r2SCAN run on Mg3AgAu2 [P-3m1] finished: resistivity times mean free path along worst axis = 11.3 ×10⁻¹⁶ Ω m²
r2SCAN run on CaNbO3 [P-1] finished: elastic constant (C45) = 4.0 GPa, elastic constant (C46) = 11.8 GPa, elastic constant (C56) = 8.6 GPa
r2SCAN+rVV10 run on C24H24N2O8 [P-1] finished: hole mass (at 10° from b) = 2.9 m_e, hole mass (at 14° from the normal to the bc plane) = 8.2 m_e
r2SCAN run on BaNiSn2Ge [I4mm], 119Sn Mössbauer parameters finished: isomer shift against CaSnO3 or SnO2 (Sn) = 2.20 mm/s, quadrupole splitting (Sn) = -1.69 mm/s, field gradient Vzz (Sn) = 20.3 ×10²¹ V/m², field gradient's asymmetry (Sn) = 0.02
r2SCAN run on Co2RuIr [I-4m2] finished: colour CIELAB (L*) = 85, colour CIELAB (a*) = 0.00, colour CIELAB (b*) = -4, colour CIELAB (C*) = 4
r2SCAN run on Mg5Ag2 [Ibam] (remark: metallic, and in good metals electrons carry most of the heat) finished: bulk over shear modulus = 3.49, longitudinal sound speed = 4.31 km/s, transverse sound speed = 1.96 km/s, mean sound speed = 2.21 km/s, Debye temperature = 241 K, minimum lattice thermal conductivity = 0.62 W/(m K)
r2SCAN run on Ni7ZnP2 [I4/mmm] finished: width of hyperbolic range = 0.00 eV, mean interband ε2 from 800 to 2500 nm = 44
r2SCAN+U+rVV10 run on FeCl2F2 [Cmmm] finished: field gradient Vzz (F) = -7.59 ×10²¹ V/m², field gradient's asymmetry (F) = 0.39
r2SCAN run on La2Ag4ZnAl3 [P-4m2] finished: energy of formation = -0.34 eV/atom
r2SCAN+rVV10 run on TlMnSbSe3 [P21/m] finished: sizes of spin moments (with spin-orbit coupling, Mn) = 4.13 μB
r2SCAN+rVV10 run on C13H9NO6 [P-1] finished: mean electron mass = 9.90 m_e
r2SCAN run on Ca2Cu15Ag2 [R-3m] finished: volume = 14.1 Å³/atom
r2SCAN+U+rVV10 shifted to the HSE06 gap run on MgNiCo5O12 [P1] finished: refractive index at long wavelengths = 2.68, electronic permittivity = 7.17, refractive index at 589 nm = 3.01, birefringence at long wavelengths = 0.551, birefringence at 589 nm = 0.730, onset of direct absorption at 1 per μm = 2.55 eV
r2SCAN run on Ba2GaSn2 [C2/m] finished: nearest neighbours (Ga–Sn) = 2.81 Å, nearest neighbours (Ba–Sn) = 3.36 Å, nearest neighbours (Ba–Ga) = 3.53 Å
r2SCAN run on Ti2GaB2 [Cmmm] finished: mean Bader charge (Ti) = 1.36 e, mean Bader charge (Ga) = -0.61 e, mean Bader charge (B) = -1.05 e
HSE06 run on MgCdSi2As4 [I-4] finished: calculated band gap = 1.88 eV